DFT results

galena (PbS), (001) surface, d_slab = 12.1 Å; DFT (PBE); average nearest-neighbor distance: 2.745 Å; geometric slab thickness excluding atomic radii: 8.946 Å; closest atom–atom distance: 2.739 Å
MgZnO2 (magnesium zinc oxide) (space group R-3m), (10-10) surface, d_slab = 4.3 Å; DFT (PBEsol); average nearest-neighbor distance: 1.894 Å; geometric slab thickness excluding atomic radii: 4.442 Å; closest atom–atom distance: 1.764 Å
In3Al2As2Sb3 (space group R3m), (11-20) surface, d_slab = 4.4 Å; DFT (PBE); average nearest-neighbor distance: 2.623 Å; geometric slab thickness excluding atomic radii: 3.207 Å; closest atom–atom distance: 2.429 Å
Sc, (111)-oriented film, thickness of about 8 Å, with substitution of the outermost Sc by Zr; r2SCAN meta-GGA; average nearest-neighbor distance: 3.160 Å; thickness between the outermost atoms: 5.050 Å; substituent–host nearest-neighbor distance in the film: 3.160 Å
W2Si3Ge (space group Amm2), (010) surface, d_slab = 4.6 Å; DFT (PBE); average nearest-neighbor distance: 2.571 Å; geometric slab thickness excluding atomic radii: 3.214 Å; closest atom–atom distance: 2.534 Å
Nb2AlC MAX phase (space group P6_3/mmc), (10-10) surface, d_slab = 5.4 Å; DFT (PBE); average nearest-neighbor distance: 2.293 Å; geometric slab thickness excluding atomic radii: 5.779 Å; closest atom–atom distance: 2.146 Å
graphite (C) (space group P6_3/mmc), free-standing 2D crystal, 3 layers thick; rev-vdW-DF2; average nearest-neighbor distance: 1.423 Å; thickness between the outermost atoms: 6.659 Å; mean interlayer spacing ⟨d⟩: 3.329 Å
orthorhombic NiGe (space group Pnma), (100) surface, 8.1 Å film; DFT (PBE); average nearest-neighbor distance: 2.381 Å; geometric slab thickness excluding atomic radii: 7.337 Å; closest atom–atom distance: 2.339 Å
Ti2NbN3 (space group I4/mmm), (110) surface, 8.6 Å film; DFT (PBEsol); average nearest-neighbor distance: 2.064 Å; geometric slab thickness excluding atomic radii: 6.875 Å; closest atom–atom distance: 1.989 Å
WTa3O8 (tungsten tantalum oxide) (space group Cmmm), (010) surface, d_slab = 10.6 Å; DFT (PBE); average nearest-neighbor distance: 1.987 Å; geometric slab thickness excluding atomic radii: 9.909 Å; closest atom–atom distance: 1.894 Å
GeSiO4 (space group C222_1), (110) surface, d_slab = 15.2 Å; DFT (PBE); average nearest-neighbor distance: 1.653 Å; geometric slab thickness excluding atomic radii: 14.05 Å; closest atom–atom distance: 1.610 Å
ZnTe (space group F-43m), (110) surface, 13.1 Å film; DFT (PBE); average nearest-neighbor distance: 2.638 Å; geometric slab thickness excluding atomic radii: 11.31 Å; closest atom–atom distance: 2.614 Å
TaWMo2 intermetallic (space group Fm-3m), (110) surface, d_slab = 6.8 Å; DFT (PBE); average nearest-neighbor distance: 2.708 Å; geometric slab thickness excluding atomic radii: 4.495 Å; closest atom–atom distance: 2.668 Å
CrCTe (space group Pmn2_1), (100) surface, d_slab = 8.5 Å; DFT (PBE); average nearest-neighbor distance: 2.014 Å; geometric slab thickness excluding atomic radii: 8.960 Å; closest atom–atom distance: 1.901 Å
tetragonal YOCl (space group P4/nmm), (100) surface, 9.8 Å film; DFT (PBE); average nearest-neighbor distance: 2.439 Å; geometric slab thickness excluding atomic radii: 7.986 Å; closest atom–atom distance: 2.149 Å
Ga2Te2ClI (space group P2/m), free-standing 2D crystal, 1L; PBE+D3(BJ); average nearest-neighbor distance: 2.477 Å; thickness between the outermost atoms: 5.695 Å; cell parameter a: 4.144 Å; b: 5.840 Å
HfTaO4 (space group P4/mmm), (101) surface, 5.8 Å film; DFT (PBEsol); average nearest-neighbor distance: 2.105 Å; geometric slab thickness excluding atomic radii: 4.401 Å; closest atom–atom distance: 2.044 Å
ThNi (space group Pnma), (100) surface, 20.8 Å film; r2SCAN meta-GGA; average nearest-neighbor distance: 2.766 Å; geometric slab thickness excluding atomic radii: 19.91 Å; closest atom–atom distance: 2.659 Å
HfZrSe4 (space group I-4m2), (100) surface, 7.9 Å film; DFT (PBEsol); average nearest-neighbor distance: 2.547 Å; closest atom–atom distance: 2.473 Å
PdAu intermetallic (space group R-3m), (11-20) surface, d_slab = 9.8 Å; DFT-LDA; average nearest-neighbor distance: 2.717 Å; geometric slab thickness excluding atomic radii: 8.326 Å; closest atom–atom distance: 2.671 Å
LiSbSe2 (space group Cm), (010) surface, d_slab = 11.4 Å; DFT (PBE); average nearest-neighbor distance: 2.607 Å; geometric slab thickness excluding atomic radii: 8.564 Å; closest atom–atom distance: 2.515 Å
TaMo (space group Cmmm), (010) surface, 11.7 Å film; DFT (PBE); average nearest-neighbor distance: 2.748 Å; geometric slab thickness excluding atomic radii: 9.318 Å; closest atom–atom distance: 2.720 Å
LaCuOTe (space group P4/nmm), (100) surface, d_slab = 4.1 Å; DFT (PBEsol); average nearest-neighbor distance: 2.360 Å; geometric slab thickness excluding atomic radii: 3.354 Å; closest atom–atom distance: 2.242 Å
Hf3WO8 (hafnium tungsten oxide) (space group Cmmm), (100) surface, d_slab = 6.8 Å; DFT (PBE); average nearest-neighbor distance: 1.967 Å; geometric slab thickness excluding atomic radii: 6.568 Å; closest atom–atom distance: 1.800 Å
PbCdTe2 (lead cadmium telluride) (space group R3m), free-standing 2D crystal, 3 layers thick; PBE+D3(BJ); average nearest-neighbor distance: 2.887 Å; thickness between the outermost atoms: 22.10 Å; mean interlayer spacing ⟨d⟩: 8.365 Å
rhombohedral CdSnO3, (0001) surface, d_slab = 4.9 Å; DFT-LDA; average nearest-neighbor distance: 2.062 Å; geometric slab thickness excluding atomic radii: 3.114 Å; closest atom–atom distance: 2.057 Å
Na3As-type Na3Sb, (0001) surface, d_slab = 4.7 Å; DFT (PBEsol); average nearest-neighbor distance: 3.042 Å; geometric slab thickness excluding atomic radii: 3.018 Å; closest atom–atom distance: 3.018 Å
PtNiSi2 (platinum nickel silicide) (space group Pmn2_1), (100) surface, d_slab = 3.5 Å; DFT (PBE); average nearest-neighbor distance: 2.248 Å; geometric slab thickness excluding atomic radii: 1.780 Å; closest atom–atom distance: 2.202 Å
Sc3Al2N5 (scandium aluminum nitride) (space group C2/m), (100) surface, d_slab = 10.4 Å; DFT (PBE); average nearest-neighbor distance: 2.038 Å; geometric slab thickness excluding atomic radii: 9.666 Å; closest atom–atom distance: 1.859 Å
PtPdGeSi (space group Pmn2_1), (100) surface, d_slab = 5.4 Å; DFT (PBEsol); average nearest-neighbor distance: 2.405 Å; geometric slab thickness excluding atomic radii: 3.609 Å; closest atom–atom distance: 2.355 Å
SnSiC2 (space group P3m1), (11-20) surface, d_slab = 6.7 Å; DFT (PBE); average nearest-neighbor distance: 1.938 Å; geometric slab thickness excluding atomic radii: 5.581 Å; closest atom–atom distance: 1.762 Å
Co2Cu intermetallic (space group P2/m), (001) surface, d_slab = 12.1 Å; DFT (PBEsol); average nearest-neighbor distance: 2.403 Å; geometric slab thickness excluding atomic radii: 10.19 Å; closest atom–atom distance: 2.345 Å